crystal  space group  system  functional  remark  result
CaF2  Fm-3m, cubic  interstitial zinc  G₀W₀@r²SCAN + r²SCAN relaxation energies  a lower state may be missing; the host's gap may be too narrow; not converged with the cell's size; not checked against measurements  transition level above valence band (+2/0) 7.42 eV; transition level above valence band (0/-2) 10.39 eV
gas-phase reaction AlF3(NCMe) → AlF3 + MeCN  -  NCMe: acetonitrile  r²SCAN-D4//PBE0-D3(BJ)  this method missed its lab check  bond dissociation enthalpy at 298 K 135.4 kJ/mol
amorphous InGaZnO4 of low density (5.24 g/cm³)  -  Zn atom (neighbours O at 1.91, 1.93 and 2.08 Å; H at 1.61 Å; nearest metal Zn at 2.83 Å; 1.61 Å from the defect) at interstitial H (charge -1; as H on metal; nearest metals Zn at 1.6 Å, Zn at 1.7 Å, Ga at 3.0 Å, In at 3.1 Å and Zn at 3.1 Å)  r²SCAN  such values missed their lab check; a learned potential made the glass; usually not the lowest form at this charge; includes a lasting rearrangement of the glass  quadrupole coupling C_Q of ⁶⁷Zn 21.8 MHz; field-gradient asymmetry η 0.16
silanol-terminated SiO2(101) in the α-cristobalite structure, αOH = 4.9 OH/nm² (single silanols only)  -  reaction Sn-O-H* + Hf(NMe2)4 → Sn-O-Hf(NMe2)3* + HNMe2 (next cycle's ligand exchange; following O-H* + SnCl4 → O-SnCl3* + HCl and then O-SnCl3* + H2O → O-SnCl2(OH)* + HCl and then O-SnCl2(OH)* + H2O → O-SnCl(OH)2* + HCl and then O-SnCl(OH)2* + H2O → O-Sn(OH)3* + HCl; the grafted Sn is bonded to one O and one OH of the surface), surface cell area 1.63 nm²  ωB97M-V//r²SCAN+rVV10  r2SCAN+rVV10 missed its lab check on barriers; a lower path may exist; other bonds change too  activation barrier (from the adsorbed state) 0.42 eV; transition-state energy (relative to the separated reactants) -2.25 eV; reverse barrier (from the adsorbed products) 1.06 eV; overall barrier (largest rise from any state to a later one, desorption included) 1.66 eV
the aqueous oxidation of the Si-Si bond of SiF-Si under the dimer of a nine-atom cage cut from Si(100) and capped with H (a cluster model of silicon) by peracetic acid  -  3 further explicit waters, etchant at 1 mol/L, multistep oxidation  ωB97M-V/SMD//B3LYP-D4  this method missed its lab check  Gibbs energy barrier at 25 °C (largest rise from the reactants or any minimum reached first) 74.1 kJ/mol; log10 of the Eyring rate per bond in s⁻¹ (25 °C, 1 mol/L of etchant) -0.2; log10 of the second-order Eyring rate constant per bond in L mol⁻¹ s⁻¹ (25 °C, dilute limit) -0.2
amorphous Ga2O3  -  one He atom, at one cell's bottleneck, in a ring of 4 Ga and 4 O atoms, centred 1.59 Å from the nearest atom of the undisturbed glass, closest contact He to O 2.06 Å  PBE0-D3(BJ) on r²SCAN+rVV10 geometries  not checked against measurements; a learned potential made the glass  barrier to permeation (highest point of the easiest path through the glass, relative to the free gas) 1.46 eV; barrier to diffusion (highest point of the easiest path through the glass, relative to the lowest site) 1.38 eV
vacuum-separated Hf0.5Zr0.5O2 (100) slab containing 8 cation planes and constructed from the tetragonal structure (space group P42/nmc)  -  3.6 × 3.6 × 5.2 Å cell setting, Hf/Zr ordered in alternate layers, substitutional NH on 1 O site(s) per 37 Å² of each surface  LDA on r²SCAN+rVV10 geometries  not checked against measurements; the film left that phase as it relaxed, and what it became depends on the search  excess energy per surface area (mean of both faces, relative to the crystal and free NH3 and H2O at 0 K) 1.950 J/m²; energy relative to the bulk monoclinic (P21/c) phase and free NH3 and H2O at 0 K 648.9 meV per cation
dipolar dissociation (DD) channel e + SiH3OO → O⁻ + [SiH3O]⁺ + e (gas phase, rearranged cation)  -  parent molecule: silylperoxyl radical  B2GP-PLYP-D3(BJ)//ωB97X-D3(BJ)  not checked against measurements  thermochemical threshold energy at 0 K 7.25 eV
the reaction SiH2F2* → SiHF2* + H* on Si-terminated TaSi2(10-12)  -  -  rev-vdW-DF2  not checked against measurements  reaction energy (each species adsorbed separately) -0.22 eV
gas-phase reaction Ir(hfac)3 + H2O → Ir(OH)(hfac)2 + Hhfac  -  hfac: hexafluoroacetylacetonato  PBE0-D3(BJ)  not checked against measurements  reaction enthalpy at 298 K 185.6 kJ/mol; reaction entropy at 298 K and 1 bar 79 J/(mol K)
Zr on N's site in free-standing monolayer ZrNCl (β)  -  -  rev-vdW-DF2  the same atoms are lower as another defect; such values missed their lab check  transition level above valence band (+2/+1) 0.69 eV; transition level below conduction band (+2/+1) 1.22 eV; transition level relative to the vacuum level (+2/+1) -6.19 eV
amorphous indium gallium oxide with an atomic In:Ga ratio of 1:1  -  O atom (neighbours Ga at 1.81 Å (which has 4 O), In at 2.06 Å (6 O), In at 2.30 Å (6 O); 2.9 Å from the defect) at an O vacancy (charge 0; the missing O was bonded to 1 In and 2 Ga; nearest metals Ga at 1.6 Å, In at 2.2 Å, Ga at 3.1 Å, Ga at 3.7 Å and In at 3.8 Å), spectral broadening 1 eV, measured ZnO peak used as the energy calibration standard  LAK with a full core hole on r²SCAN geometries  not checked against measurements; a learned potential made the glass  peak cross-section of the O K-edge absorption (1st of 3 peaks) 1.35 Mb; peak cross-section of the O K-edge absorption (2nd of 3 peaks) 0.80 Mb; peak cross-section of the O K-edge absorption (3rd of 3 peaks) 0.41 Mb
gaseous MoMe2  -  name: dimethylmolybdenum  ωB97M-V//ωB97X-D3(BJ)  not checked against measurements; a ground state's spin is unsure  adiabatic electron affinity 0.53 eV; anion vertical detachment energy 1.84 eV
bare (111)-oriented rhodium surface  -  Cl atom (bonded to Ti, and to 2 Rh of the surface; one of 2 alike) of intact adsorbed TiCl4, coverage 1.01 × 10¹⁴ cm⁻²  r²SCAN ΔSCF on r²SCAN+rVV10 geometries  not checked against measurements  core-level Cl 2p3/2 binding-energy shift (relative to Cl bonded to Ti in gaseous TiCl4, after adding the adsorbate-free surface's work function) -2.19 eV; initial-state part of the Cl 2p3/2 shift (relative to Cl bonded to Ti in gaseous TiCl4, after adding the adsorbate-free surface's work function) 0.50 eV; final-state (screening) part of the Cl 2p3/2 shift (relative to Cl bonded to Ti in gaseous TiCl4, after adding the adsorbate-free surface's work function) -2.69 eV
gas-phase ion-pair formation e⁻ + HfF(NMe2)2 → Hf(NMe2)2⁺ + F⁻ + e⁻  -  -  r²SCAN-D4//ωB97X-D3(BJ)  not checked against measurements  thermochemical threshold energy at 0 K 9.28 eV
Er-doped monoclinic Hf0.5Zr0.5O2 (P21/c) with Er on 12.5% of cation sites and charge-compensating vacancies on 3.12% of O sites  -  zero stress, one Hf14Zr14Er4O62 special quasirandom structure (SQS)  r²SCAN+rVV10  -  effective coordination number of O 3.4; mean bond length of O 2.140 Å